| Compound | Space group | Case | Method | D(E) averaged from about 0.2 eV below to about 0.2 eV above EF [states/eV per atom] | E_strain [meV atom⁻¹] | Uniaxial stress (tension positive) [GPa] |
|---|---|---|---|---|---|---|
| FeCoNi2B4 | Pm | -3% uniaxial strain along [100] | r²SCAN | 0.369 | 9.099 | -12.84 |